imidazole adsorbed on Si(100)-(2×1), with one OH and one H on each dimer, and every OH on the same side of the row (non-dissociative adsorption, θ = 0.85 nm⁻²) was studied in r2SCAN+rVV10 (remark: not checked against measurements), where its adsorption energy (negative if bound) equals -0.82 eV. The band of the antisymmetric C-H stretch of CH3 bonded to C (6 modes per cell) at the reacting site after the step O-H* + Hf(NEtMe)4 → O-Hf(NEtMe)3* + HNEtMe on α-cristobalite SiO₂(101) slab bearing 4.9 single silanols (≡Si-OH) per square nanometer of surface (cell covering 1.6 square nanometres) was studied in rev-vdW-DF2 (remark: not checked against measurements; the product may have lower forms), where its infrared intensity (per cell, field normal to the surface) equals 42 km/mol. Within rev-vdW-DF2, the reaction cyclo[CCH(O)CHCHCHCH]* + O* → cyclo[CCCH(O)CHCHCH]* + OH* on Rh(211) (remark: this method missed its lab check) is found to have an activation barrier from the separately adsorbed reactants of 1.14 eV. Within CCSD(T)//ωB97X-D3(BJ), the gas-phase dissociative ionization e⁻ + AsH(NMe2) → As(NMe2)⁺ + H + 2 e⁻ (remark: not checked against measurements) is found to have a thermochemical threshold energy at 0 K of 9.70 eV. the reaction NHN* → NH* + N* on Ru(10-15) was studied in harmonic transition-state theory on rev-vdW-DF2 (remark: this method missed its lab check on barriers), where its log10 of the forward rate constant in s⁻¹ (200 °C) equals 10.3, its log10 of the forward rate constant in s⁻¹ (300 °C) equals 10.8, its log10 of the forward rate constant in s⁻¹ (400 °C) equals 11.2 and its log10 of the backward rate constant in s⁻¹ (300 °C, per site at unit coverages) equals -0.4. Within G₀W₀@r2SCAN + r2SCAN relaxation energies, As replacing F (AsF) in fluorite calcium fluoride (remark: the host's gap may be too narrow; not converged with the cell's size; not checked against measurements) is found to have a transition level above valence band (+2/+1) of 6.55 eV, a transition level above valence band (+1/0) of 6.93 eV, a transition level above valence band (0/-1) of 7.46 eV and a transition level above valence band (-1/-2) of 8.58 eV. A Ga atom (neighbours O at 1.80, 1.85 and 1.90 Å; nearest metal Zn at 2.87 Å; 3.84 Å from the defect) with the most spin in its sphere at an O vacancy holding one H (charge 0; as H on metal; the missing O was bonded to 1 Ga and 3 Zn; nearest metals Ga at 1.6 Å, Zn at 1.8 Å, Zn at 2.2 Å, Zn at 3.7 Å and Zn at 3.8 Å) in amorphous InGaZnO₄ with a low mass density of 4.75 g cm⁻³ was studied in LAK on r2SCAN geometries (remark: a learned potential made the glass; this form is never the stable one in HSE06), where its net s spin on the atom (in its PAW sphere) equals 0.088 electrons, its net p spin on the atom (in its PAW sphere) equals 0.091 electrons and its net d spin on the atom (in its PAW sphere) equals 0.013 electrons. molybdenum disilicide (MoSi₂) (I4/mmm, no. 139) (C11b, tension ∥ [001] plus a constant hydrostatic stress σ_h = 2 GPa (tensile), other σ_ij relaxed, σ and ε referenced to the state under σ_h alone) was studied in r²SCAN, where its distance between the Mo-Si neighbours that the load stretches most (at 0% tensile strain) equals 2.629 Å, its distance between the Mo-Si neighbours that the load stretches most (at 1% tensile strain) equals 2.658 Å, its distance between the Mo-Si neighbours that the load stretches most (at 2.5% tensile strain) equals 2.700 Å, its distance between the Mo-Si neighbours that the load stretches most (at 5% tensile strain) equals 2.774 Å and its distance between the Mo-Si neighbours that the load stretches most (at 7.5% tensile strain) equals 2.852 Å. Within ωB97M-V//ωB97X-D3(BJ), the gas-phase dissociation BCl2(OiPr)⁻ → BCl(OiPr) + Cl⁻ (remark: not checked against measurements; the ion is at best metastable; a dipole-bound anion wouldn't show in this basis) is found to have a dissociation energy at 0 K of 1.26 eV. Within rev-vdW-DF2, the formation of Al(N(CH₃)₂)2* and acac* from (acac)Al(N(CH₃)₂)2* on NiAl(110) terminated by both Al and Ni atoms (acac: acetylacetonate) (remark: the saddle has no imaginary mode on a rigid slab; the barrier may be too low, as DFT didn't follow the whole path; the saddle is mainly another motion than the bond's breaking) is found to have a Al-O distance in the transition state (breaking bond) of 3.56 Å, a net Bader charge on the adsorbate in the transition state of -0.68 e and a zero-point correction to the forward barrier of -0.07 eV. An In atom (bonded to 4 O; 3.60 Å from the defect) at interstitial H (charge -1; as H on metal; nearest metals Ga at 1.7 Å, Zn at 2.0 Å, Zn at 2.4 Å, Zn at 2.8 Å and Zn at 3.2 Å) in In-Ga-Zn oxide (amorphous, 2:1:3 metal atomic ratio) was studied in HSE06 on r2SCAN geometries (remark: such values missed their lab check, which had only other elements; a learned potential made the glass; usually not the lowest form at this charge; the sign means little, as η is near 1), where its quadrupole coupling C_Q of ¹¹⁵In equals 222 MHz. Within LAK on r2SCAN geometries, a Ga atom (neighbours O at 1.82, 1.85, 1.94 and 1.94 Å; nearest metal Zn at 2.94 Å; 7.2 Å from the defect) at an O vacancy (charge +1; the missing O was bonded to 2 Ga and 1 Zn; nearest metals Zn at 2.0 Å, Ga at 2.3 Å, Ga at 2.4 Å, Ga at 3.0 Å and In at 3.4 Å) in In-Ga-Zn oxide (amorphous, 1:3:2 metal atomic ratio) (remark: not checked against measurements; a learned potential made the glass; the isotropic part lacks core polarization; this form is never the stable one in HSE06) is found to have an isotropic ⁶⁹Ga hyperfine coupling of 41.7 MHz, a principal ⁶⁹Ga hyperfine value (smallest in size) of 39.9 MHz, a principal ⁶⁹Ga hyperfine value (middle in size) of 40.0 MHz and a principal ⁶⁹Ga hyperfine value (largest in size) of 45.2 MHz.